Boltzmann equation in PET-MAD (on a structure that the potential relaxed and DFT didn't) run on MgZn2N2 (P-3m1, #164), temperature: 300, grain: 50 finished: mean lattice thermal conductivity at 300 K by the Boltzmann equation in a learned potential = 6.40 W/(m K), lattice thermal conductivity in its best direction at 300 K by the Boltzmann equation in a learned potential = 6.60 W/(m K), lattice thermal conductivity in its worst direction at 300 K by the Boltzmann equation in a learned potential = 6.20 W/(m K), ratio of the best direction's lattice thermal conductivity to the worst's at 300 K by the Boltzmann equation in a learned potential = 1.06, mean lattice thermal conductivity with one isotope of each element at 300 K by the Boltzmann equation in a learned potential = 6.50 W/(m K), mean width of the phonons, as a share of their frequency, at 300 K by the Boltzmann equation in a learned potential = 3.9 %
Boltzmann equation in PET-MAD, on a structure that the potential relaxed and DFT didn't run on La2GeI2 (R-3m, #166), temperature: 300 finished: mean lattice thermal conductivity at 300 K by the Boltzmann equation in a learned potential = 3.09 W/(m K), lattice thermal conductivity in its best direction at 300 K by the Boltzmann equation in a learned potential = 4.49 W/(m K), lattice thermal conductivity in its worst direction at 300 K by the Boltzmann equation in a learned potential = 0.28 W/(m K), ratio of the best direction's lattice thermal conductivity to the worst's at 300 K by the Boltzmann equation in a learned potential = 16.01, mean lattice thermal conductivity with one isotope of each element at 300 K by the Boltzmann equation in a learned potential = 3.10 W/(m K), mean width of the phonons, as a share of their frequency, at 300 K by the Boltzmann equation in a learned potential = 1.3 %
Boltzmann equation in PET-MAD, on a structure that the potential relaxed and DFT didn't run on NaRhO2 (Fd-3m, #227), temperature: 300 finished: mean lattice thermal conductivity at 300 K by the Boltzmann equation in a learned potential = 26.56 W/(m K), lattice thermal conductivity in its best direction at 300 K by the Boltzmann equation in a learned potential = 26.56 W/(m K), lattice thermal conductivity in its worst direction at 300 K by the Boltzmann equation in a learned potential = 26.56 W/(m K), ratio of the best direction's lattice thermal conductivity to the worst's at 300 K by the Boltzmann equation in a learned potential = 1.00, mean lattice thermal conductivity with one isotope of each element at 300 K by the Boltzmann equation in a learned potential = 26.57 W/(m K), mean width of the phonons, as a share of their frequency, at 300 K by the Boltzmann equation in a learned potential = 1.1 %
Boltzmann equation in PET-MAD, on a structure that the potential relaxed and DFT didn't run on TlInAs6P8 (Pnma, #62), temperature: 300 finished: mean lattice thermal conductivity at 300 K by the Boltzmann equation in a learned potential = 1.32 W/(m K), lattice thermal conductivity in its best direction at 300 K by the Boltzmann equation in a learned potential = 2.83 W/(m K), lattice thermal conductivity in its worst direction at 300 K by the Boltzmann equation in a learned potential = 0.55 W/(m K), ratio of the best direction's lattice thermal conductivity to the worst's at 300 K by the Boltzmann equation in a learned potential = 5.11, mean lattice thermal conductivity with one isotope of each element at 300 K by the Boltzmann equation in a learned potential = 1.32 W/(m K), mean width of the phonons, as a share of their frequency, at 300 K by the Boltzmann equation in a learned potential = 1.3 %
Boltzmann equation in PET-MAD, on a structure that the potential relaxed and DFT didn't run on La2ThO5 (R-3m, #166), temperature: 300 finished: mean lattice thermal conductivity at 300 K by the Boltzmann equation in a learned potential = 3.53 W/(m K), lattice thermal conductivity in its best direction at 300 K by the Boltzmann equation in a learned potential = 4.16 W/(m K), lattice thermal conductivity in its worst direction at 300 K by the Boltzmann equation in a learned potential = 2.26 W/(m K), ratio of the best direction's lattice thermal conductivity to the worst's at 300 K by the Boltzmann equation in a learned potential = 1.84, mean lattice thermal conductivity with one isotope of each element at 300 K by the Boltzmann equation in a learned potential = 3.53 W/(m K), mean width of the phonons, as a share of their frequency, at 300 K by the Boltzmann equation in a learned potential = 3.6 %
Boltzmann equation in PET-OMat, on a structure that the potential relaxed and DFT didn't run on Mn2F5 (P-1, #2), temperature: 300 (remark: without scattering by spins) finished: mean lattice thermal conductivity at 300 K by the Boltzmann equation in a learned potential = 2.03 W/(m K), lattice thermal conductivity in its best direction at 300 K by the Boltzmann equation in a learned potential = 3.21 W/(m K), lattice thermal conductivity in its worst direction at 300 K by the Boltzmann equation in a learned potential = 1.10 W/(m K), mean lattice thermal conductivity with one isotope of each element at 300 K by the Boltzmann equation in a learned potential = 2.03 W/(m K), lattice thermal conductivity along a at 300 K by the Boltzmann equation in a learned potential = 2.63 W/(m K), lattice thermal conductivity along b at 300 K by the Boltzmann equation in a learned potential = 2.30 W/(m K)
Boltzmann equation in PET-MAD, on a structure that the potential relaxed and DFT didn't run on ZnRh2O4 (Fd-3m), temperature: 300 finished: mean lattice thermal conductivity at 300 K by the Boltzmann equation in a learned potential = 45.47 W/(m K), lattice thermal conductivity in its best direction at 300 K by the Boltzmann equation in a learned potential = 45.47 W/(m K), lattice thermal conductivity in its worst direction at 300 K by the Boltzmann equation in a learned potential = 45.47 W/(m K), ratio of the best direction's lattice thermal conductivity to the worst's at 300 K by the Boltzmann equation in a learned potential = 1.00, mean lattice thermal conductivity with one isotope of each element at 300 K by the Boltzmann equation in a learned potential = 47.39 W/(m K), mean width of the phonons, as a share of their frequency, at 300 K by the Boltzmann equation in a learned potential = 0.3 %
Boltzmann equation in PET-MAD (on a structure that the potential relaxed and DFT didn't) run on Rb2LuScO4 (P2/m), temperature: 300 finished: mean lattice thermal conductivity at 300 K by the Boltzmann equation in a learned potential = 5.60 W/(m K), lattice thermal conductivity in its best direction at 300 K by the Boltzmann equation in a learned potential = 6.70 W/(m K), lattice thermal conductivity in its worst direction at 300 K by the Boltzmann equation in a learned potential = 4.50 W/(m K), ratio of the best direction's lattice thermal conductivity to the worst's at 300 K by the Boltzmann equation in a learned potential = 1.48, mean lattice thermal conductivity with one isotope of each element at 300 K by the Boltzmann equation in a learned potential = 5.60 W/(m K), mean width of the phonons, as a share of their frequency, at 300 K by the Boltzmann equation in a learned potential = 2.8 %
Boltzmann equation in PET-MAD (on a structure that the potential relaxed and DFT didn't) run on BaPdS2 (Cmcm, #63), temperature: 300 finished: mean lattice thermal conductivity at 300 K by the Boltzmann equation in a learned potential = 2.30 W/(m K), lattice thermal conductivity in its best direction at 300 K by the Boltzmann equation in a learned potential = 3.30 W/(m K), lattice thermal conductivity in its worst direction at 300 K by the Boltzmann equation in a learned potential = 1.60 W/(m K), ratio of the best direction's lattice thermal conductivity to the worst's at 300 K by the Boltzmann equation in a learned potential = 2.02, mean lattice thermal conductivity with one isotope of each element at 300 K by the Boltzmann equation in a learned potential = 2.30 W/(m K), mean width of the phonons, as a share of their frequency, at 300 K by the Boltzmann equation in a learned potential = 2.4 %
Boltzmann equation in PET-MAD, on a structure that the potential relaxed and DFT didn't run on RhTaO4 (I4_1md, #109), temperature: 300 finished: mean lattice thermal conductivity at 300 K by the Boltzmann equation in a learned potential = 15.44 W/(m K), lattice thermal conductivity in its best direction at 300 K by the Boltzmann equation in a learned potential = 17.53 W/(m K), lattice thermal conductivity in its worst direction at 300 K by the Boltzmann equation in a learned potential = 14.4 W/(m K), ratio of the best direction's lattice thermal conductivity to the worst's at 300 K by the Boltzmann equation in a learned potential = 1.22, mean lattice thermal conductivity with one isotope of each element at 300 K by the Boltzmann equation in a learned potential = 15.46 W/(m K), mean width of the phonons, as a share of their frequency, at 300 K by the Boltzmann equation in a learned potential = 1.0 %
Boltzmann equation in PET-MAD, on a structure that the potential relaxed and DFT didn't run on SrBr2 (Fm-3m, #225), temperature: 300 finished: mean lattice thermal conductivity at 300 K by the Boltzmann equation in a learned potential = 1.72 W/(m K), lattice thermal conductivity in its best direction at 300 K by the Boltzmann equation in a learned potential = 1.72 W/(m K), lattice thermal conductivity in its worst direction at 300 K by the Boltzmann equation in a learned potential = 1.72 W/(m K), ratio of the best direction's lattice thermal conductivity to the worst's at 300 K by the Boltzmann equation in a learned potential = 1.00, mean lattice thermal conductivity with one isotope of each element at 300 K by the Boltzmann equation in a learned potential = 1.72 W/(m K), mean width of the phonons, as a share of their frequency, at 300 K by the Boltzmann equation in a learned potential = 7.0 %
Boltzmann equation in PET-MAD (on a structure that the potential relaxed and DFT didn't) run on ZnGeP2O8 (C2/m, #12), temperature: 300 finished: mean lattice thermal conductivity at 300 K by the Boltzmann equation in a learned potential = 2.90 W/(m K), lattice thermal conductivity in its best direction at 300 K by the Boltzmann equation in a learned potential = 4.10 W/(m K), lattice thermal conductivity in its worst direction at 300 K by the Boltzmann equation in a learned potential = 1.40 W/(m K), ratio of the best direction's lattice thermal conductivity to the worst's at 300 K by the Boltzmann equation in a learned potential = 2.92, mean lattice thermal conductivity with one isotope of each element at 300 K by the Boltzmann equation in a learned potential = 2.90 W/(m K), mean width of the phonons, as a share of their frequency, at 300 K by the Boltzmann equation in a learned potential = 5.4 %
Boltzmann equation in PET-MAD, on a structure that the potential relaxed and DFT didn't run on half-Heusler TiPtSn (F-43m), temperature: 300 finished: mean lattice thermal conductivity at 300 K by the Boltzmann equation in a learned potential = 13.17 W/(m K), lattice thermal conductivity in its best direction at 300 K by the Boltzmann equation in a learned potential = 13.17 W/(m K), lattice thermal conductivity in its worst direction at 300 K by the Boltzmann equation in a learned potential = 13.17 W/(m K), ratio of the best direction's lattice thermal conductivity to the worst's at 300 K by the Boltzmann equation in a learned potential = 1.00, mean lattice thermal conductivity with one isotope of each element at 300 K by the Boltzmann equation in a learned potential = 13.50 W/(m K), mean width of the phonons, as a share of their frequency, at 300 K by the Boltzmann equation in a learned potential = 0.6 %
Boltzmann equation in PET-MAD, on a structure that the potential relaxed and DFT didn't run on KAg3O2 (Ima2, #46), temperature: 300 finished: mean lattice thermal conductivity at 300 K by the Boltzmann equation in a learned potential = 1.60 W/(m K), lattice thermal conductivity in its best direction at 300 K by the Boltzmann equation in a learned potential = 2.10 W/(m K), lattice thermal conductivity in its worst direction at 300 K by the Boltzmann equation in a learned potential = 0.98 W/(m K), ratio of the best direction's lattice thermal conductivity to the worst's at 300 K by the Boltzmann equation in a learned potential = 2.15, mean lattice thermal conductivity with one isotope of each element at 300 K by the Boltzmann equation in a learned potential = 1.61 W/(m K), mean width of the phonons, as a share of their frequency, at 300 K by the Boltzmann equation in a learned potential = 2.8 %
Boltzmann equation in PET-MAD, on a structure that the potential relaxed and DFT didn't run on YSiTe3 (R-3), temperature: 300 finished: mean lattice thermal conductivity at 300 K by the Boltzmann equation in a learned potential = 3.65 W/(m K), lattice thermal conductivity in its best direction at 300 K by the Boltzmann equation in a learned potential = 5.15 W/(m K), lattice thermal conductivity in its worst direction at 300 K by the Boltzmann equation in a learned potential = 0.65 W/(m K), ratio of the best direction's lattice thermal conductivity to the worst's at 300 K by the Boltzmann equation in a learned potential = 7.96, mean lattice thermal conductivity with one isotope of each element at 300 K by the Boltzmann equation in a learned potential = 3.77 W/(m K), mean width of the phonons, as a share of their frequency, at 300 K by the Boltzmann equation in a learned potential = 0.8 %
Boltzmann equation in PET-MAD, on a structure that the potential relaxed and DFT didn't run on CaRh2O4 (P2/m, #10), temperature: 300, grain: 20 finished: mean lattice thermal conductivity at 300 K by the Boltzmann equation in a learned potential = 25.28 W/(m K), lattice thermal conductivity in its best direction at 300 K by the Boltzmann equation in a learned potential = 39.74 W/(m K), lattice thermal conductivity in its worst direction at 300 K by the Boltzmann equation in a learned potential = 8.52 W/(m K), ratio of the best direction's lattice thermal conductivity to the worst's at 300 K by the Boltzmann equation in a learned potential = 4.67, mean lattice thermal conductivity with one isotope of each element at 300 K by the Boltzmann equation in a learned potential = 25.59 W/(m K), mean width of the phonons, as a share of their frequency, at 300 K by the Boltzmann equation in a learned potential = 0.7 %
Boltzmann equation in PET-MAD, on a structure that the potential relaxed and DFT didn't run on BS (I4/m, #87), temperature: 300 finished: mean lattice thermal conductivity at 300 K by the Boltzmann equation in a learned potential = 64.87 W/(m K), lattice thermal conductivity in its best direction at 300 K by the Boltzmann equation in a learned potential = 120.42 W/(m K), lattice thermal conductivity in its worst direction at 300 K by the Boltzmann equation in a learned potential = 37.1 W/(m K), ratio of the best direction's lattice thermal conductivity to the worst's at 300 K by the Boltzmann equation in a learned potential = 3.25, mean lattice thermal conductivity with one isotope of each element at 300 K by the Boltzmann equation in a learned potential = 70.00 W/(m K), mean width of the phonons, as a share of their frequency, at 300 K by the Boltzmann equation in a learned potential = 0.3 %
Boltzmann equation in PET-MAD, on a structure that the potential relaxed and DFT didn't run on KLaSe2 (P6_3/mmc, #194), temperature: 300 finished: mean lattice thermal conductivity at 300 K by the Boltzmann equation in a learned potential = 3.65 W/(m K), lattice thermal conductivity in its best direction at 300 K by the Boltzmann equation in a learned potential = 4.76 W/(m K), lattice thermal conductivity in its worst direction at 300 K by the Boltzmann equation in a learned potential = 1.45 W/(m K), ratio of the best direction's lattice thermal conductivity to the worst's at 300 K by the Boltzmann equation in a learned potential = 3.28, mean lattice thermal conductivity with one isotope of each element at 300 K by the Boltzmann equation in a learned potential = 3.72 W/(m K), mean width of the phonons, as a share of their frequency, at 300 K by the Boltzmann equation in a learned potential = 1.3 %
Boltzmann equation in PET-MAD, on a structure that the potential relaxed and DFT didn't run on La2HgThO6 (R-3m), temperature: 300 finished: mean lattice thermal conductivity at 300 K by the Boltzmann equation in a learned potential = 5.03 W/(m K), mean lattice thermal conductivity with one isotope of each element at 300 K by the Boltzmann equation in a learned potential = 5.03 W/(m K), mean width of the phonons, as a share of their frequency, at 300 K by the Boltzmann equation in a learned potential = 2.7 %, share of the lattice thermal conductivity that is tunnelling between modes at 300 K by the Boltzmann equation in a learned potential = 6 %, share of the heat-carrying phonons' scattering that is by four-phonon collisions at 300 K by the Boltzmann equation in a learned potential = 4 %, free path beyond which half of the heat is carried at 300 K by the Boltzmann equation in a learned potential = 43.9 nm
Boltzmann equation in PET-MAD, on a structure that the potential relaxed and DFT didn't run on Ir3SbS6 (P-31m, #162), temperature: 300 finished: mean lattice thermal conductivity at 300 K by the Boltzmann equation in a learned potential = 1.82 W/(m K), lattice thermal conductivity in its best direction at 300 K by the Boltzmann equation in a learned potential = 2.38 W/(m K), lattice thermal conductivity in its worst direction at 300 K by the Boltzmann equation in a learned potential = 0.71 W/(m K), ratio of the best direction's lattice thermal conductivity to the worst's at 300 K by the Boltzmann equation in a learned potential = 3.36, mean lattice thermal conductivity with one isotope of each element at 300 K by the Boltzmann equation in a learned potential = 1.83 W/(m K), mean width of the phonons, as a share of their frequency, at 300 K by the Boltzmann equation in a learned potential = 5.4 %
Boltzmann equation in PET-MAD, on a structure that the potential relaxed and DFT didn't run on CaPdF4 (I4/mcm), temperature: 300 finished: mean lattice thermal conductivity at 300 K by the Boltzmann equation in a learned potential = 5.55 W/(m K), lattice thermal conductivity in its best direction at 300 K by the Boltzmann equation in a learned potential = 6.20 W/(m K), lattice thermal conductivity in its worst direction at 300 K by the Boltzmann equation in a learned potential = 5.23 W/(m K), ratio of the best direction's lattice thermal conductivity to the worst's at 300 K by the Boltzmann equation in a learned potential = 1.19, mean lattice thermal conductivity with one isotope of each element at 300 K by the Boltzmann equation in a learned potential = 5.59 W/(m K), mean width of the phonons, as a share of their frequency, at 300 K by the Boltzmann equation in a learned potential = 2.5 %
Boltzmann equation in PET-MAD, on a structure that the potential relaxed and DFT didn't run on TaOI2 (C2/m, #12), temperature: 300 finished: mean lattice thermal conductivity at 300 K by the Boltzmann equation in a learned potential = 10.24 W/(m K), lattice thermal conductivity in its best direction at 300 K by the Boltzmann equation in a learned potential = 18.42 W/(m K), lattice thermal conductivity in its worst direction at 300 K by the Boltzmann equation in a learned potential = 0.53 W/(m K), ratio of the best direction's lattice thermal conductivity to the worst's at 300 K by the Boltzmann equation in a learned potential = 34.95, mean lattice thermal conductivity with one isotope of each element at 300 K by the Boltzmann equation in a learned potential = 10.24 W/(m K), mean width of the phonons, as a share of their frequency, at 300 K by the Boltzmann equation in a learned potential = 1.4 %
Boltzmann equation in PET-MAD, on a structure that the potential relaxed and DFT didn't run on CsP2ON3 (Ima2), temperature: 300 finished: mean lattice thermal conductivity at 300 K by the Boltzmann equation in a learned potential = 3.76 W/(m K), mean lattice thermal conductivity with one isotope of each element at 300 K by the Boltzmann equation in a learned potential = 3.76 W/(m K), mean width of the phonons, as a share of their frequency, at 300 K by the Boltzmann equation in a learned potential = 2.8 %, share of the lattice thermal conductivity that is tunnelling between modes at 300 K by the Boltzmann equation in a learned potential = 12 %, share of the heat-carrying phonons' scattering that is by four-phonon collisions at 300 K by the Boltzmann equation in a learned potential = 11 %, free path beyond which half of the heat is carried at 300 K by the Boltzmann equation in a learned potential = 5.5 nm
Boltzmann equation in PET-OMat, on a structure that the potential relaxed and DFT didn't run on CaUO4 (R-3m, #166), temperature: 300 finished: mean lattice thermal conductivity at 300 K by the Boltzmann equation in a learned potential = 7.25 W/(m K), lattice thermal conductivity in its best direction at 300 K by the Boltzmann equation in a learned potential = 8.17 W/(m K), lattice thermal conductivity in its worst direction at 300 K by the Boltzmann equation in a learned potential = 5.40 W/(m K), ratio of the best direction's lattice thermal conductivity to the worst's at 300 K by the Boltzmann equation in a learned potential = 1.52, mean lattice thermal conductivity with one isotope of each element at 300 K by the Boltzmann equation in a learned potential = 7.27 W/(m K), mean width of the phonons, as a share of their frequency, at 300 K by the Boltzmann equation in a learned potential = 2.4 %